Simulation summary

crystal	case	functional	smallest interatomic distance between non-bonded adsorbate H and surface Co atoms [Å]	largest Ru-C bond length change, adsorbed minus free molecule [Å]
(2,4-dimethylpentadienyl)(ethylcyclopentadienyl)ruthenium adsorbed on Co(0001), with a full layer of H in fcc hollows	molecular adsorbate, areal density 1.19 nm⁻²	r2SCAN+rVV10	2.90	0.022